| Compound | Symmetry | Functional | Lowest ω_opt(Γ) (< 0 if imaginary) [cm⁻¹] |
|---|---|---|---|
| FeRh3Al2 | P4/mmm | MACE-MPA-0 (machine-learned potential) | 103.4 |